When the (100) surface of TiW [Cmmm] (11.0 Å film) is calculated with PBEsol, the mean distance to the nearest neighbour is 2.651 Å, the distance between the film's outermost nuclei is 9.296 Å and the shortest distance between two atoms is 2.585 Å.

When trigonal MgMnMo2N4 [P-3m1, No. 164] is calculated with r2SCAN, the lattice constant a is 2.908 Å and the lattice constant c is 10.97 Å.

We ran PBE on a neutral carbon vacancy (VC) in trigonal SnGe4C [P3m1, No. 156] (24 atoms per supercell) and found that its density of states within about 0.4 eV of the Fermi level is 0.312 states/eV per atom.

When a 2D sheet of Y4C4IBr3 is calculated with revPBE, the theoretical band gap is 0.00 eV.